At the r2SCAN+rVV10 level, gamma-cesium lead iodide (#62) shows a mean Bader basin volume (Cs) of 40.8 Å³, a mean Bader basin volume (Pb) of 26.5 Å³ and a mean Bader basin volume (I) of 54.0 Å³.
According to DFT (r2SCAN), Li6WAs4 (P63mc) has a mean Bader basin volume (Li) of 4.0 Å³, a mean Bader basin volume (W) of 19.2 Å³ and a mean Bader basin volume (As) of 42.0 Å³.
At the DFT (r2SCAN) level, orthorhombic magnesium copper silicide (Mg₃CuSi₂) (#62) shows a mean Bader basin volume (Mg) of 6.8 Å³, a mean Bader basin volume (Cu) of 20.8 Å³ and a mean Bader basin volume (Si) of 34.0 Å³.
At the r2SCAN+rVV10 level, triclinic francium lithium niobium sulfide (Fr₂LiNbS₄) (#2) shows a mean Bader basin volume (Fr) of 42.8 Å³, a mean Bader basin volume (Li) of 3.8 Å³, a mean Bader basin volume (Nb) of 14.4 Å³ and a mean Bader basin volume (S) of 37.0 Å³.
According to DFT (r2SCAN), Y6Ir2Ge (Immm) has a mean Bader basin volume (Y) of 20.7 Å³, a mean Bader basin volume (Ir) of 33.1 Å³ and a mean Bader basin volume (Ge) of 39.8 Å³.
According to r2SCAN+rVV10, monoclinic cesium yttrium gallium bromide (Cs₂YGaBr₆) (#14) has a mean Bader basin volume (Cs) of 40.9 Å³, a mean Bader basin volume (Y) of 14.6 Å³, a mean Bader basin volume (Ga) of 22.3 Å³ and a mean Bader basin volume (Br) of 42.0 Å³.
At the r2SCAN+rVV10 level, K2UPu2S6 (C2/m) shows a mean Bader basin volume (K) of 22.0 Å³, a mean Bader basin volume (U) of 19.9 Å³, a mean Bader basin volume (Pu) of 20.7 Å³ and a mean Bader basin volume (S) of 34.0 Å³.
According to DFT (r2SCAN), tetragonal zirconium nickel rhodium silicide (Zr₂Ni₃RhSi₄) (#115) has a mean Bader basin volume (Zr) of 13.7 Å³, a mean Bader basin volume (Ni) of 14.2 Å³, a mean Bader basin volume (Rh) of 18.7 Å³ and a mean Bader basin volume (Si) of 12.6 Å³.
According to r2SCAN+U+rVV10, rhombohedral barium molybdenum chloride (BaMoCl₆) (#148) has a mean Bader basin volume (Ba) of 28.5 Å³, a mean Bader basin volume (Mo) of 12.3 Å³ and a mean Bader basin volume (Cl) of 30.6 Å³.
At the DFT (r2SCAN) level, monoclinic Sc₄AsP₂S (#10) shows a mean Bader basin volume (Sc) of 10.7 Å³, a mean Bader basin volume (As) of 28.7 Å³, a mean Bader basin volume (P) of 27.2 Å³ and a mean Bader basin volume (S) of 25.9 Å³.
According to r2SCAN+rVV10, monoclinic potassium indium chloride (K₂In₃Cl₈) (#12) has a mean Bader basin volume (K) of 21.4 Å³, a mean Bader basin volume (In) of 21.3 Å³ and a mean Bader basin volume (Cl) of 32.0 Å³.
According to DFT (r2SCAN), monoclinic BiCuGe₂S₆ (#15) has a mean Bader basin volume (Bi) of 22.7 Å³, a mean Bader basin volume (Cu) of 15.0 Å³, a mean Bader basin volume (Ge) of 13.5 Å³ and a mean Bader basin volume (S) of 27.6 Å³.
At the r2SCAN+rVV10 level, orthorhombic U(BH₄)₄ (#63) shows a mean Bader basin volume (U) of 17.2 Å³, a mean Bader basin volume (B) of 3.7 Å³ and a mean Bader basin volume (H) of 9.0 Å³.
At the DFT (r2SCAN) level, rhombohedral hafnium zirconium nitride (Hf₂ZrN₂) (#166) shows a mean Bader basin volume (Hf) of 17.2 Å³, a mean Bader basin volume (Zr) of 11.4 Å³ and a mean Bader basin volume (N) of 12.3 Å³.
At the r2SCAN+rVV10 level, CsSrInBr6 (P312) shows a mean Bader basin volume (Cs) of 40.2 Å³, a mean Bader basin volume (Sr) of 19.7 Å³, a mean Bader basin volume (In) of 15.2 Å³ and a mean Bader basin volume (Br) of 43.0 Å³.
According to DFT (r2SCAN), cubic uranium ruthenium germanide (U₄Ru₇Ge₆) (#229) has a mean Bader basin volume (U) of 18.5 Å³, a mean Bader basin volume (Ru) of 17.1 Å³ and a mean Bader basin volume (Ge) of 16.1 Å³.
According to r2SCAN+U, BaTb2Mn2O7 (C2/m) has a mean Bader basin volume (Ba) of 20.9 Å³, a mean Bader basin volume (Tb) of 14.0 Å³, a mean Bader basin volume (Mn) of 7.6 Å³ and a mean Bader basin volume (O) of 12.6 Å³.
According to r2SCAN+U, orthorhombic calcium chromium fluoride (CaCrF₅) (#19) has a mean Bader basin volume (Ca) of 12.0 Å³, a mean Bader basin volume (Cr) of 7.5 Å³ and a mean Bader basin volume (F) of 14.0 Å³.
At the DFT (r2SCAN) level, triclinic calcium arsenate fluoride apatite shows a mean Bader basin volume (Ca) of 12.0 Å³, a mean Bader basin volume (As) of 7.6 Å³, a mean Bader basin volume (O) of 15.0 Å³ and a mean Bader basin volume (F) of 17.2 Å³.
According to DFT (r2SCAN), tetragonal Co-Zn compound Co₂Zn (#139) has a mean Bader basin volume (Co) of 11.4 Å³ and a mean Bader basin volume (Zn) of 11.9 Å³.
According to r2SCAN+U+rVV10, Na4NiI6F (Cm) has a mean Bader basin volume (Na) of 10.3 Å³, a mean Bader basin volume (Ni) of 12.8 Å³, a mean Bader basin volume (I) of 49.3 Å³ and a mean Bader basin volume (F) of 19.9 Å³.
According to DFT (r2SCAN), monoclinic CaNb₂O(P₄O₁₃)(P₂O₇) (#12) has a mean Bader basin volume (Ca) of 12.2 Å³, a mean Bader basin volume (Nb) of 9.0 Å³, a mean Bader basin volume (P) of 2.8 Å³ and a mean Bader basin volume (O) of 17.3 Å³.
According to r2SCAN+U, monoclinic NaVH₃BP₂O₁₀ (#15) has a mean Bader basin volume (Na) of 8.7 Å³, a mean Bader basin volume (V) of 7.9 Å³, a mean Bader basin volume (H) of 1.7 Å³, a mean Bader basin volume (B) of 1.1 Å³, a mean Bader basin volume (P) of 2.8 Å³ and a mean Bader basin volume (O) of 14.8 Å³.
At the DFT (r2SCAN) level, tetragonal thorium magnesium germanide (ThMgGe₂) (#139) shows a mean Bader basin volume (Th) of 23.9 Å³, a mean Bader basin volume (Mg) of 6.7 Å³ and a mean Bader basin volume (Ge) of 30.2 Å³.
According to DFT (r2SCAN), tetragonal Ni-Pt-Zn compound Ni₃Pt₁₂Zn (#123) has a mean Bader basin volume (Ni) of 9.9 Å³, a mean Bader basin volume (Pt) of 15.9 Å³ and a mean Bader basin volume (Zn) of 9.6 Å³.
According to DFT (r2SCAN), monoclinic Mg-In-Al compound Mg₁₇InAl₁₁ (#8) has a mean Bader basin volume (Mg) of 8.5 Å³, a mean Bader basin volume (In) of 41.7 Å³ and a mean Bader basin volume (Al) of 35.8 Å³.
At the DFT (r2SCAN) level, orthorhombic Y₆GeS₄ (#63) shows a mean Bader basin volume (Y) of 17.5 Å³, a mean Bader basin volume (Ge) of 37.9 Å³ and a mean Bader basin volume (S) of 27.0 Å³.
According to DFT (r2SCAN), orthorhombic La-Cu-Ga-Al compound LaCuGaAl₂ (#44) has a mean Bader basin volume (La) of 22.6 Å³, a mean Bader basin volume (Cu) of 21.7 Å³, a mean Bader basin volume (Ga) of 21.1 Å³ and a mean Bader basin volume (Al) of 15.7 Å³.
According to DFT (r2SCAN), tetragonal Mg-Zr-Zn compound MgZrZn₂ (#123) has a mean Bader basin volume (Mg) of 6.4 Å³, a mean Bader basin volume (Zr) of 17.1 Å³ and a mean Bader basin volume (Zn) of 23.9 Å³.
At the DFT (r2SCAN) level, FrBePO4 (Pnma) shows a mean Bader basin volume (Fr) of 36.8 Å³, a mean Bader basin volume (Be) of 1.4 Å³, a mean Bader basin volume (P) of 2.6 Å³ and a mean Bader basin volume (O) of 15.3 Å³.
At the DFT (r2SCAN) level, triclinic Ba-Ag-Sn compound Ba₈Ag₂Sn (#1) shows a mean Bader basin volume (Ba) of 44.5 Å³, a mean Bader basin volume (Ag) of 51.4 Å³ and a mean Bader basin volume (Sn) of 61.8 Å³.
At the r2SCAN+rVV10 level, C4H8Cl2NpO3 (C2/c) shows a mean Bader basin volume (Np) of 15.3 Å³, a mean Bader basin volume (H) of 6.4 Å³, a mean Bader basin volume (C) of 8.4 Å³, a mean Bader basin volume (O) of 14.9 Å³ and a mean Bader basin volume (Cl) of 30.7 Å³.